cubic BiSnCu in P-43m by HISS => calculated band gap 0.00 eV
Cs2CuBrCl6 in I4/mmm, +1.5% shear strain between [001] and [100] by HSE06 => calculated band gap 1.55 eV
ordered Sb2Se0.5S0.5Te2 in Pm by rev-vdW-DF2 => calculated band gap 0.17 eV
trigonal bismuth selenide in P31c, +2% (10-10) biaxial strain by HSE06 => calculated band gap 1.48 eV [lab value: unstrained Bi2Se3 (tetradymite, R-3m): band gap = 0.27 eV (298 K)]
trigonal ordered In$_{0.5}$Ga$_{0.5}$As in P3m1, +1.6% (10-10) biaxial strain by OFR2 => calculated band gap 0.00 eV [lab value: In0.5Ga0.5As (alloy, F-43m): band gap = 0.72 eV (polycrystal, 300 K, direct, n = 5e16 to 2.5e18 cm-3, photoconductivity)]
thiourea (CH$_{4}$N$_{2}$S) in Pnma, 8 GPa by DD-r²SCANH => calculated band gap 4.95 eV
Ba2LuGaAu2Te6 in C2/m by PBEsol => calculated band gap 0.00 eV
orthorhombic Al$_{4}$CuNiCo$_{2}$ in Pmm2 by r2SCAN => calculated band gap 0.00 eV